DFT results

A (010) slab of HfTiNbN3 (Imm2) (slab thickness = 6.5 Å) was studied in PBE (remark: doubtful: it includes the strain energy of another functional's geometry), where its surface energy σ equals 1.41 J/m².
Within PBEsol, a (10-10)-cut slab of niobium nitride (with a thickness of about 10 Å) is found to have a density of states N(E) averaged over approximately EF ± 0.2 eV of 0.523 states/eV per atom.